Computed values

| crystal | system | functional | remark | result |
|---|---|---|---|---|
| 4H-SiC(000-1) slab whose top-layer C atoms are each capped with a single H | etch step (*Si)2CH2 + H(g) → (*Si)CH3 + *Si• (H• breaking the C-Si back bond, from the C side; once the site has reacted with 1 H2), 0.98 nm² cell | HSE06-D3(BJ)//r2SCAN+rVV10 | not checked against measurements; on the hexagonally stacked one of this polytype's two terraces | ΔE_ads prior to reaction (< 0 when bound) -0.03 eV; reaction energy from separated reactants to product -1.50 eV |
| amorphous SiO2 with 4.1 F per nm² | etch step (*O)SiF3 + F(g) → *O• + SiF4(g) (F• breaking the last Si-O back bond, from the Si side; once the site has reacted with 1 HF), at a site where one Si atom starts bonded to F at 1.56, F at 1.56, F at 1.57, O at 1.60 Å, 1.45 nm² cell | r2SCAN+rVV10 | not checked against measurements; one patch of a glass that a learned potential made; one site of one small amorphous model; the surface is metastable, as it has a lower form | ΔE_ads before reaction (negative if bound) -0.30 eV; ΔE_rxn (separated reactants → separated products) -0.72 eV; E(adsorbed products) − E(separated reactants) -1.00 eV; product desorption energy 0.28 eV |
| clean InP(110) surface | etch step *InF + HF(g) → *InF-F + H (on 1 P), where F is shared with In (HF splitting its H-F bond; once the site has reacted with 1 HF), 1.47 nm² cell | r2SCAN+rVV10 | not checked against measurements | ΔE_ads before reaction (negative if bound) -1.22 eV; reaction energy from the separated reactants to the product -0.83 eV |
| hydroxylated anatase TiO2(001) with 4.7 terminal OH/nm² | reaction OH* + tBuOH → OtBu* + H2O (surface group's replacement), 1.28 nm² cell | ωB97M-V//r2SCAN+rVV10 | not checked against measurements | adsorption energy of the reactant before it reacts (negative values mean binding) -0.83 eV; ΔE_rxn from the separated reactants to the separated products -0.38 eV; reaction energy excluding product desorption (separated reactants to adsorbed products) -0.75 eV; desorption energy of the gaseous product 0.36 eV |
| H/Si(110) at a coverage of one H on every top-layer Si atom | etch step (*Si)(*SiH)2Si• + CHF3(g) → (*Si)(*SiH)2SiF + CHF2(g) (the dangling bond taking F from CHF3), 1.25 nm² cell | HSE06-D3(BJ)//r2SCAN+rVV10 | not checked against measurements | ΔE_ads prior to reaction (< 0 when bound) -0.17 eV; ΔE (separated reactants → separated products) -0.21 eV; final-state energy relative to the separated reactants (products still adsorbed) -0.33 eV; desorption energy of the gas-phase product 0.12 eV |
| (001) surface of monoclinic ZrO2, hydroxylated with 7.5 bridging OH per nm² | reaction O-H* + ZnEt2 → O-ZnEt* + C2H6 (first ligand exchange), 1.07 nm² cell | rev-vdW-DF2//r2SCAN+rVV10 | not checked against measurements | ΔE_ads of the pre-reaction complex (negative when bound) -0.84 eV; ΔE_rxn (separated reactants → separated products) -1.79 eV; E_rxn at the preferred site among those considered (non-interacting reactants to non-interacting products) -1.83 eV; energy change on going from infinitely separated reactants to surface-bound products, before any desorb -1.96 eV; desorption energy of the gas-phase product 0.17 eV |
| OH-functionalized amorphous InGaZnO4 (6.9 groups/nm²) | reaction OH* + aniline → NHPh* + H2O (surface group's replacement), 1.16 nm² cell | RPBE//r2SCAN+rVV10 | not checked against measurements; one patch of a glass that a learned potential made | ΔE_ads of the pre-reaction complex (negative when bound) 0.31 eV; E_rxn at the preferred site among those considered (non-interacting reactants to non-interacting products) 0.36 eV; energy change on going from infinitely separated reactants to surface-bound products, before any desorb 0.89 eV |
| hydroxylated monoclinic HfO2(-111), with 2.3 terminal OH and 2.3 bridging OH per nm² | reaction O-H* + GaMe3 → O-GaMe2* + CH4 (first ligand exchange), 1.31 nm² cell | r2SCAN+rVV10 | not checked against measurements; includes a rearrangement of the surface; other bonds change too | ΔE_ads of the pre-reaction complex (negative when bound) -1.36 eV |
| H/Ge(110) at a coverage of one H on every top-layer Ge atom | etch step (*Ge)(*GeH)2Ge(OH) + H2O(g) → (*Ge)(*GeH)Ge(OH)2 + *GeH2 (H2O breaking the Ge-Ge chain bond), 1.36 nm² cell | HSE06-D3(BJ)//r2SCAN+rVV10 with a ωB97M-V cluster correction | not checked against measurements | ΔE_ads prior to reaction (< 0 when bound) -0.35 eV; reaction energy from separated reactants to product 0.84 eV |
| GaN(0001) with 0.75 ML F (relative to top-layer Ga) | ligand transfer F* + SiHCl(CH3)2 → Cl* + SiHF(CH3)2, which hands Cl to a top Ga atom (originally bonded to 3 N and 3 F), 1.40 nm² cell | HSE06-D3(BJ)//r2SCAN+rVV10 | not checked against measurements; the polar slab has an unscreened field | ΔE_ads before reaction (negative if bound) -1.69 eV; E(adsorbed products) − E(separated reactants) -2.04 eV; energy of reaction from isolated reactants to desorbed products, with the surface in its most stable structure found -0.94 eV |
| fluorinated bixbyite Y2O3(111), with 3.1 F per nm² | ligand transfer F* + Si(CH3)4 → CH3* + SiF(CH3)3, which hands CH3 to a top Y atom (originally bonded to 3 O and 3 F), 1.94 nm² cell | rev-vdW-DF2//r2SCAN+rVV10 | not checked against measurements; the reagent may bind far more strongly at the surface's O | ΔE_ads before reaction (negative if bound) -0.38 eV |
| amorphous Al2O3 with an areal OH density of 7.2 groups/nm² | reaction O-H* + WF6 → O-WF5* + HF (first ligand exchange), 1.11 nm² cell | HSE06-D3(BJ)//r2SCAN+rVV10 | not checked against measurements; one patch of a glass that a learned potential made; other bonds change too | adsorption energy of the reactant before it reacts (negative values mean binding) -1.34 eV; ΔE_rxn from the separated reactants to the separated products -1.11 eV; reaction energy excluding product desorption (separated reactants to adsorbed products) -1.66 eV; desorption energy of the gaseous product 0.56 eV |
| pristine GaP(110) | etch step *Ga + *PH2 + HF(g) → *Ga-F + PH3(g) (HF turning PH2 into PH3; once the site has reacted with 2 HF), 1.25 nm² cell | HSE06-D3(BJ)//r2SCAN+rVV10 | not checked against measurements | ΔE_ads prior to reaction (< 0 when bound) -0.62 eV; ΔE (separated reactants → separated products) 0.70 eV; rxn energy (sep. reactants → sep. products, best site found) 0.39 eV; final-state energy relative to the separated reactants (products still adsorbed) -0.53 eV |
| fluorinated wurtzite ZnO(10-10) with 11.9 F/nm² | ligand transfer F* + Zn(acac)2 → acac* + ZnF(acac), which hands acac to a top Zn atom (originally bonded to 4 F and 1 O), 1.34 nm² cell | r2SCAN+rVV10 | not checked against measurements; the surface is metastable, as it has a lower form | ΔE_ads before reaction (negative if bound) -1.53 eV; ΔE_rxn (separated reactants → separated products) 0.05 eV; E(adsorbed products) − E(separated reactants) -2.16 eV; product desorption energy 2.21 eV; energy of reaction from isolated reactants to desorbed products, with the surface in its most stable structure found -0.25 eV |
| bare GaAs(110) surface | reaction Ga(CH3)3(g) → Ga(CH3)2* + CH3* (dissociative adsorption; Ga(CH3)2 goes to the P atom and CH3 to the Ga atom) at two bonded surface atoms (bare Ga and bare P), 1.35 nm² cell | rev-vdW-DF2//r2SCAN+rVV10 | not checked against measurements | adsorption energy of the reactant before it reacts (negative values mean binding) -0.88 eV; reaction energy relative to the separated reactants -1.33 eV |
| H/Si0.5Ge0.5(100)-(2×1) at a coverage of one H on each dimer atom | etch step Cl2(g) → Cl (on a further Ge) + Cl (on a further Si), with the surface's Ge-Si parted (the first reaction of Cl2 near the Si-Ge dimer bond of (*GeH)(*Si)2SiH), at a site with one Si that starts bonded to H at 1.49, Si at 2.35, Si at 2.36 and Ge at 2.46 Å, 1.22 nm² cell | r2SCAN+rVV10 | not checked against measurements; one random arrangement of the alloy | ΔE_ads prior to reaction (< 0 when bound) -0.26 eV; reaction energy from separated reactants to product -3.20 eV |
| p(2×2)-O on Pt(111), fcc-hollow O at 0.25 ML coverage | reaction Pt(MeCp)Me3 → C9H15Pt* + H* (dissociative adsorption), 1.07 nm² cell | r2SCAN+rVV10 | not checked against measurements; its electronic state is in doubt | adsorption energy of the reactant before it reacts (negative values mean binding) -1.34 eV; reaction energy relative to the separated reactants -0.79 eV; energy of the product at the best site found, relative to the separated reactants -1.82 eV |
| a-Si3N4 with 4.3 NH2/nm² and 4.3 NH/nm² | etch step (*N)3SiF + HCl(g) → (*N)2SiClF + *NH (HCl breaking the Si-N back bond), at the Si that starts bonded to F at 1.61, N at 1.74, N at 1.74 and N at 1.75 Å, whose 1.74 Å bond breaks, 1.16 nm² cell | rev-vdW-DF2//r2SCAN+rVV10 | not checked against measurements; a proton is already shared or passed in the adsorbed state; one patch of a glass that a learned potential made; one site of one small amorphous model; the surface is metastable, as it has a lower form | ΔE_ads prior to reaction (< 0 when bound) -1.01 eV |
| 5-coordinate surface site on α-AlF3(01-12) | ligand transfer F* + SOCl2 → Cl* + SOFCl, which hands Cl to a top Al atom (originally bonded to 5 F), 1.92 nm² cell | RPBE//r2SCAN+rVV10 | not checked against measurements | ΔE_ads before reaction (negative if bound) -0.37 eV; E(adsorbed products) − E(separated reactants) 0.94 eV |
| H-terminated diamond(111) with a single H on every uppermost C atom | etch step (*C)3CH + HF(g) → (*C)2CHF + *CH (HF breaking the C-C back bond), 0.88 nm² cell | HSE06-D3(BJ)//r2SCAN+rVV10 | not checked against measurements | ΔE_ads prior to reaction (< 0 when bound) -0.11 eV; reaction energy from separated reactants to product 5.06 eV |
| TiN(111) terminated by a full O layer occupying the next N lattice sites, with one O in three bearing H | reaction O-H* + TiCl4 → O-TiCl3* + HCl (first ligand exchange), 0.93 nm² cell | rev-vdW-DF2//r2SCAN+rVV10 | not checked against measurements | adsorption energy of the reactant before it reacts (negative values mean binding) -0.72 eV; energy change from the separated reactants to the separated products, at the energetically preferred site found -0.40 eV; reaction energy excluding product desorption (separated reactants to adsorbed products) -0.58 eV |
| otherwise adsorbate-free AlAs(110) surface | reaction H2(g) + Cl* → H* + HCl(g) (exchange with a surface group; the molecule's H atom bonds to the surface group's Cl atom, and the rest of the molecule stays on the surface) at a surface Al atom, a neighbouring As bears H, 1.36 nm² cell | RPBE//r2SCAN+rVV10 | not checked against measurements | adsorption energy of the reactant before it reacts (negative values mean binding) 0.05 eV; ΔE_rxn from the separated reactants to the separated products 1.31 eV |
| clean RuO2(110) surface | etch step *Ru + *OH + HF(g) → *Ru-F + H2O(g) (HF turning OH into H2O; once the site has reacted with 1 HF), 1.18 nm² cell | r2SCAN+rVV10 | not checked against measurements; r2SCAN+rVV10's magnetism here may be an artefact | ΔE_ads before reaction (negative if bound) -1.14 eV; ΔE_rxn (separated reactants → separated products) 1.28 eV; most favorable ΔEr among the sites examined, with reactants and products both at infinite separation 0.20 eV; E(adsorbed products) − E(separated reactants) -1.13 eV |
| ZnF2(110) | ligand transfer F* + SiBr4 → Br* + SiFBr3, which hands Br to a top Zn atom (originally bonded to 5 F), 1.65 nm² cell | rev-vdW-DF2//r2SCAN+rVV10 | not checked against measurements | ΔE_ads before reaction (negative if bound) -0.71 eV; ΔE_rxn (separated reactants → separated products) -0.92 eV; E(adsorbed products) − E(separated reactants) -1.06 eV; product desorption energy 0.14 eV |